With r²SCAN+SOC, we obtain for the Rh3Ir (110) surface [Pmmm] (slab thickness = 8.8 Å) a work function of 5.25 eV.

Calculations on a (101) film of Al5Co4Ru (≈11-Å-thick layer, film plane {510} in the underlying cubic frame) with BEEF-vdW yield a work function of 4.32 eV.

With WC, we obtain for the Mo2W4Ta3 (0001) surface [P-3m1] (slab thickness = 16.5 Å) a work function of 3.76 eV.

Calculations on the (0001) surface plane of cobalt(III) selenide (Co2Se3) [R-3c] (slab thickness = 5.2 Å) with PBEsol+SOC yield a work function of 5.32 eV.

With SOGGA, we obtain for the (100) surface of RaMnSbF [P4/nmm] (9.0 Å film) (remark: not the ground state) a work function of 2.53 eV.

Calculations on the PtTa2 (101) surface [I4/mmm] (slab thickness = 13.7 Å) with TM yield a work function of 4.35 eV.

Calculations on the GaCu2BaS4 (100) surface [I-42m] (slab thickness = 6.3 Å) with hybrid DFT (HSE06) yield a work function of 5.63 eV.

With hybrid DFT (HSE06), we obtain for the (0001) surface of CrRh2 [P63/mmc] (19.1 Å film) a work function of 4.40 eV.

With DFT (r2SCAN), we obtain for the Cu3Ni2Pt (0001) surface [R-3m] (slab thickness = 12.5 Å) a work function of 5.01 eV.

Calculations on the (11-20) surface of NiCuAl3 [R3m] (8.3 Å film) with HISS yield a work function of 4.29 eV.

With DFT (r2SCAN), we obtain for the Sn5In (010) surface [Cmmm] (slab thickness = 14.4 Å) (remark: doubtful) a work function of 4.21 eV.

Calculations on the (100) surface of NpAsS [P4/nmm] (7.6 Å film) with DFT (LDA) yield a work function of 4.00 eV.

Calculations on the (100) surface of SnPtO4 [Cmmm] (9.8 Å film) with DFT (LDA) yield a work function of 7.52 eV.

With hybrid DFT (HSE06), we obtain for the Ni2CoSe4 (010) surface [C2/m] (slab thickness = 3.6 Å) a work function of 5.07 eV.

Calculations on the Sn2AgAuCo (11-20) surface [P3m1] (slab thickness = 8.7 Å) with DFT (PBEsol) (remark: doubtful: the cells may differ in a second way, such as a distortion that only some of them made, so their differences needn't come from the stated change) yield a work function of 4.35 eV.

With hybrid DFT (HSE06), we obtain for the (100) surface of In3B2PAs4 [Imm2] (5.7 Å film) (remark: doubtful) a work function of 4.74 eV.